DFT results

Q: What does Tersoff (force field) give for SiO2 [Fddd] (+2.4% uniaxial strain along [001])?
A: The E(ε) − E(0) is 1.984 meV/atom and the uniaxial stress σ (positive in tension) is 1.820 GPa.